Calculated properties

formula  space group  system  lab value  theory  ionization energy [eV]
magnesium ditelluride(101) slab  Pnnm, orthorhombic  -  -  r²SCAN+rVV10  5.36
Tl2Ta4O11(100) slab  C2/c, monoclinic  -  -  r²SCAN  7.06
SnSe2  P-3m1  (0001) surface  -  r²SCAN  6.35
Ba3CaTe2S3(10-10) slab  P6_3/m, hexagonal  -  -  r²SCAN+rVV10  3.88
ZrSn2O6  P42/mnm  (110) surface  -  r²SCAN  7.35
SrCaAuBi  P4/nmm  (101) surface  -  r²SCAN  3.18
delafossite CuGaO2  R-3m  (01-12) surface  -  r²SCAN  4.92
ordered Cs2Te1.5S1.5(10-1) slab  P2_1, monoclinic  -  -  r²SCAN+rVV10  3.95
CuBe2BS4  Pmn21  (010) surface  -  r²SCAN  5.91
LiLu2Mg2AsS4(31-2) slab  C2/m, monoclinic  -  -  r²SCAN  4.74
K2Be2Si3O9  P21/c  (100) surface  -  r²SCAN  5.82
Ag2HgSnS4(001) slab  I-42m, tetragonal  -  -  r²SCAN+rVV10  5.49
AgZnPS4(100) slab  I-4, tetragonal  -  -  r²SCAN+rVV10  6.32
SnGeSeS(100) slab  P2_1/m, monoclinic  -  -  r²SCAN+rVV10  4.96
ZnGa2GeN4(110) slab  Pmn2_1, orthorhombic  -  -  r²SCAN  5.92
CaPdO3(130) slab  Cmcm, orthorhombic  -  -  r²SCAN  4.54
lithium disilicate(100) slab  Aem2, orthorhombic  -  -  r²SCAN  7.12
calcium metavanadate(20-1) slab  C2/m, monoclinic  -  -  r²SCAN  8.55
ZnAlON  I212121  (012) surface  -  r²SCAN  5.21
LuInO3  R-3  (01-12) surface  -  r²SCAN  5.44
calcite-type scandium borate(10-14) slab  -  -  -  r²SCAN  7.10
anti-Ruddlesden–Popper Ca4Bi2O(001) slab  -  -  -  r²SCAN  3.72
tin disulfide(0001) slab  R-3m, rhombohedral  -  SnS2 (P-3m1): ionisation energy 6.44 eV (single crystal, 300 K, slight surface contamination, possible band bending, XPS)  r²SCAN+rVV10  7.08
LiNiAsO4  Pnma  (101) surface  -  r²SCAN+U  5.88
CsHgAlTe3(110) slab  P2_1/c, monoclinic  -  -  r²SCAN  4.67
HfZrRh2Sb2(112) slab  P-4m2, tetragonal  -  -  r²SCAN  4.05
K2PbUO6(100) slab  Fm-3m, cubic  -  -  r²SCAN  4.79
barium selenite(11-20) slab  R3m, rhombohedral  -  -  r²SCAN  4.79
ZnAlAsSe(11-20) slab  R3m, rhombohedral  -  -  r²SCAN+rVV10  5.79
PtSnS(100) slab  P2_13, cubic  -  -  r²SCAN  5.29
Cu2B2TeSe3(100) slab  P2_1, monoclinic  -  -  r²SCAN  4.99
ZnBeSe2(11-20) slab  R3m, rhombohedral  -  -  r²SCAN+rVV10  5.99